{"formula": "chlorine-passivated silicon (001) 2×1 surface at +1.5% strain parallel to the surface", "case": "reaction H(g) + Cl* → HCl(g) (abstraction by a radical) at a surface Si atom, in-plane supercell area 2.44 nm²", "xc": "r²SCAN+rVV10", "remark": "this method missed its lab check on barriers", "activation barrier relative to the adsorbed state [eV]": 0.22, "apparent barrier referenced to separated reactants [eV]": 0.18, "barrier for the back reaction of the adsorbed products [eV]": 0.68, "max(Ej − Ei) over all states i and later states j of the reaction path, including the desorbed state [eV]": 0.22}
{"formula": "α-cristobalite SiO2(101) with 4.9 single silanols per nm²", "case": "etch step (*CH2)2(*O)SiF + HF(g) → (*CH2)(*O)SiF2 + *CH3 (HF breaking the Si-C back bond; CH2 in place of two of the site's O neighbours), 1.63 nm² cell", "xc": "RPBE//r²SCAN+rVV10", "remark": "r2SCAN+rVV10 missed its lab check on barriers", "activation barrier relative to the adsorbed state [eV]": 2.30, "energy of the TS referenced to the separated reactants [eV]": 1.94, "backward reaction barrier [eV]": 2.22}